Computed values

Formula, Theory, Remark, Result
a-Se₆₁Ge₃₉, r²SCAN, a learned potential made the glass, static dielectric constant ε0 12.9
"a-SiO₂-P₂O₅-Al₂O₃ (18.7 mol% P₂O₅ and 14.7 mol% Al₂O₃, balance SiO₂)", r²SCAN, a learned potential made the glass, static dielectric constant ε0 4.12
a-Si₀.₄₈N₀.₅₂ (mass density 3.041 g cm⁻³), r2SCAN+rVV10, a learned potential made the glass, elastic modulus 259 GPa; average distance between bonded atoms 1.805 Å; E_form -0.918 eV/atom; pressure 0.0089 GPa
a-Ge₄₃S₂₈Te₂₃Sb₆, r²SCAN, a learned potential made the glass, static dielectric constant ε0 26.0
a-In₀.₅₅Sn₀.₃₁Ga₀.₁₄O₁.₆₅₅, r2SCAN+rVV10, a learned potential made the glass, material density 6.697 g/cc; elastic modulus 123 GPa; average cation coordination number 5.68; average distance between bonded atoms 2.108 Å; E_form -1.81 eV/atom
"a-Al₂O₃-TiO₂-SiO₂ (33.8 mol% TiO₂ and 31.1 mol% SiO₂, balance Al₂O₃)", r2SCAN+rVV10, a learned potential made the glass, material density 3.203 g/cc; elastic modulus 118 GPa; average cation coordination number 4.73; average distance between bonded atoms 1.814 Å; E_form -3.16 eV/atom
a-Te₅₆Ge₂₇Sb₁₇, r2SCAN+rVV10, a learned potential made the glass, material density 5.660 g/cc; elastic modulus 23.4 GPa; mean coordination number 2.82; average distance between bonded atoms 2.801 Å; E_form 0.0401 eV/atom
"a-HfO₂-TiO₂-ZrO₂-Al₂O₃ (25 mol% TiO₂, 24 mol% ZrO₂ and 4.2 mol% Al₂O₃, balance HfO₂)", r2SCAN with HSE06's shift, a learned potential made the glass, theoretical Tauc-plot optical bandgap 4.42 eV; refractive index at 633 nm 2.162
a-In₀.₉₂W₀.₀₈O₁.₆₂, r²SCAN, a learned potential made the glass, static dielectric constant ε0 17.9
amorphous In37Ge26Sn20Zn17 oxide, r2SCAN with HSE06's shift, a learned potential made the glass, refractive index at 633 nm 1.985
a-Te₄₄.₁Sb₂₄Ga₁₂Ge₁₁.₅Se₈.₄, r2SCAN+D3, a learned potential made the glass, E_form -0.0981 eV/atom
"a-In₂O₃-SiO₂-SnO₂-ZnO (32.3 mol% SnO₂, 24.2 mol% In₂O₃ and 11.2 mol% ZnO, balance SiO₂)", r2SCAN+rVV10, a learned potential made the glass, material density 5.538 g/cc; elastic modulus 97.1 GPa; average cation coordination number 5.18; average distance between bonded atoms 2.016 Å; E_form -2.08 eV/atom
amorphous Ge14As7S56Se23, r²SCAN, a learned potential made the glass, static dielectric constant ε0 6.11
"a-HfO₂-ZrO₂-La₂O₃-Sc₂O₃ (36 mol% ZrO₂, 10.5 mol% La₂O₃ and 5.8 mol% Sc₂O₃, balance HfO₂)", r2SCAN with HSE06's shift, a learned potential made the glass, theoretical Tauc-plot optical bandgap 5.26 eV; refractive index at 633 nm 2.125
amorphous Ga30As14Ge8Se48, r2SCAN+rVV10, a learned potential made the glass, material density 4.790 g/cc; elastic modulus 37.1 GPa; mean coordination number 3.18; average distance between bonded atoms 2.460 Å; E_form -0.402 eV/atom
amorphous Sb40Ge13Te47, r2SCAN+rVV10, a learned potential made the glass, material density 5.841 g/cc; elastic modulus 24.9 GPa; mean coordination number 2.78; average distance between bonded atoms 2.833 Å; E_form 0.0401 eV/atom